Calculations on GaZn8Ni6 (space group R-3) with PET-OMat-S (machine-learned potential) yield a B_0 of 110 GPa.
Calculations on Sr4CaS5 (space group I4/mmm) with r²SCAN+rVV10 (remark: doubtful) yield an average electron effective mass of 0.41 m₀.
With SG4, we obtain for GaMg4Ba5 (110) (space group P4/mmm) (8.8 Å film) an E_vac − E_F of 2.49 eV.
Calculations on neutral cadmium on the tellurium site (next to 4 Cd) in Cd3Mg3Se4Te2 (space group P3m1) (48-atom cell, from the pure elements) with PET-OMat-S (machine-learned potential) yield a formation energy E_f of 2.52 eV.
With r2SCAN, we obtain for a neutral vacancy on the iridium sublattice (site 2 of 2) in Ir6MoV (space group P-6m2) (24-atom cell) an average nearest-neighbor outward relaxation at the defect site of -0.026 angstrom and a displacement d_max of the most displaced host atom of 0.062 angstrom.
Calculations on a neutral vacancy on the germanium sublattice (4-fold site) in NiPt4Sr2Ge3 (space group P-4m2) (30-atom cell, from the pure elements) with r2SCAN yield a formation energy E_f of 1.91 eV.
Calculations on substitutional selenium on the arsenic site in K2SiAs2 (space group Ibam) (1 in 12) with HSE06 yield a theoretical gap between the highest occupied and lowest unoccupied levels of 0.865 eV, a total magnetic moment per cell of 1 μ_B and a largest single-site spin moment (m_max) of 0.194 μ_B.
Calculations on substitutional tin on the aluminum site (site 1 of 3) in Al3GaN2As2 (space group Pm) (1 in 12) with r²SCAN+D3(BJ) yield a mean density of states in a window of roughly ±0.4 eV centred on E_F of 0.087 states/eV per atom.
With r2SCAN, we obtain for RhKF6 (space group R-3) a magnetization M of 0.25 Bohr magnetons per atom.
Calculations on substitutional germanium on the tin site in SnZnAgZr (space group Pmmm) (1 in 8) with HSE06 yield a mean density of states in a window of roughly ±0.4 eV centred on E_F of 0.288 states/eV per atom.
With vdW-DF-cx, we obtain for W2Ta (space group C2/m) a mean density of states in a window of roughly ±0.2 eV centred on E_F of 0.408 states/eV per atom.
With HSE06, we obtain for Cu4Au2Pt3 (100) (space group C2/m) (12.0 Å film) an E_vac − E_F of 4.74 eV.
With r2SCAN, we obtain for MoW4 (space group I4/m) an atomic volume of 15.9 Å^3/atom.
With PET-OMat-S (machine-learned potential), we obtain for WNb (111) (space group Fd-3m) (14.8 Å film) a surface formation energy of 2.68 J m⁻².
Calculations on the (110) surface of Rb2Cu2HfTe4 (space group C2/m) (11.9 Å film) with HSE06 yield an E_vac − E_VBM of 4.64 eV.
With LDA, we obtain for Ni4LaB (space group P-31m) a mean density of states in a window of roughly ±0.4 eV centred on E_F of 0.573 states/eV per atom.
With r2SCAN, we obtain for InGaAl3O8 (space group Cm) a mass density of 4.872 g/cc, a nearest-neighbor distance averaged over all atoms of 1.882 angstrom, a unit cell dimension a of 10.31 angstrom, a cell parameter along the b axis of 5.759 angstrom, a c-axis length of 4.930 angstrom and a cell angle beta (conventional cell) of 113.6 degrees.
With r²SCAN+rVV10, we obtain for melilite-type CuBa2Ge2O7 (100) (12.7 Å film) a theoretical bandgap energy of 0.35 eV.
Calculations on P substituting for Sb (site 6 of 8) in In3AlSb4 (space group Cm) (1 in 16) with PBEsol (remark: doubtful: it relaxed to a cell whose proportions differ from the given one's by over 8%) yield a ΔE_sub of -0.09 eV.
Calculations on NiFr2Cl6 (space group Fm-3m) with HISS+SOC yield a theoretical minimum direct band gap of 2.659 eV.
Calculations on Ti2ZrHf6 (10-10) (space group P6/mmm) (4.2 Å film) with HSE06 (remark: doubtful: it includes the strain energy of another functional's geometry) yield a surface formation energy of 2.13 J m⁻².
Calculations on CoFe3Mn (space group Cmmm) with r2SCAN yield a mean density of states in a window of roughly ±0.2 eV centred on E_F of 0.532 states/eV per atom, a spin polarization ratio near the Fermi energy of -49.78 % and a largest single-site spin moment (m_max) of 3.542 μ_B.
Calculations on In2AuPd (space group P4/mmm) with r2SCAN yield a unit cell dimension a of 3.359 angstrom and a c-axis length of 6.625 angstrom.
With r2SCAN, we obtain for an isolated sheet of MnTi2Te6 a unit cell dimension a of 3.823 angstrom, a cell parameter along the b axis of 19.70 angstrom and a distance between the outermost atomic planes of 3.479 angstrom.
Calculations on a (10-10) film of AuCu5 (about 12 Å thick ({11-20} on the underlying hexagonal axes)) with PBEsol yield a mean density of states in a window of roughly ±0.2 eV centred on E_F of 0.293 states/eV per atom.
Calculations on a neutral vacancy on the phosphorus sublattice (next to 3 Hf and 6 Rh) in RhHfP (space group P31m) (27-atom cell) with r2SCAN yield an average nearest-neighbor outward relaxation at the defect site of -0.057 angstrom and a displacement d_max of the most displaced host atom of 0.369 angstrom.
Calculations on AuCuCs2Br6 (100) (space group I4/mmm) (15.1 Å film) with HSE06 yield a theoretical minimum direct band gap of 1.627 eV.
Calculations on substitutional lead on the aluminum site (5-fold site) in andalusite (Al2SiO5) (1 in 8) with HSE06 (remark: doubtful: two programs disagree under PBEsol) yield a ΔE_sub of 8.61 eV.
Calculations on an isolated sheet of HfTeSe4 (space group C2/m) (2 layers) with HSE06+D3 yield a cleavage energy E_cl of 0.24 J m⁻².
Calculations on V8Mo3 (space group C2/m) with PBEsol yield a B_0 of 218 GPa.
Calculations on W3Mo (space group Fm-3m) with SG4 yield an atomic volume of 15.7 Å^3/atom.
With PBEsol, we obtain for Ir4La8Ba (space group C2/m) an atomic volume of 34.1 Å^3/atom.